Simulation summary

Crystal  System  Theory  Remark  Zn 2p3/2 CLS relative to the substrate component [eV]  ΔBE_initial(Zn 2p3/2) vs. substrate peak [eV]  Relaxation contribution to the Zn 2p3/2 chemical shift with respect to the substrate peak [eV]
fluorinated wurtzite ZnO(10-10) (F coverage 11.9 nm⁻²)  surface Zn atom (bonded to 3 F and O, and to Cl of the adsorbate; 1.4 Å below the adsorbate-free surface's top heavy atom) beside reacted SiH2Cl2 (split into ClFH2Si (with F from the slab, with no bond to the surface) and Cl (on Zn)), coverage 0.75 × 10¹⁴ cm⁻²  r2SCAN ΔSCF on r2SCAN+rVV10 geometries  its lab check passed, but had no case like this; the surface is metastable, as it has a lower form; other products may be lower  0.86  0.20  0.66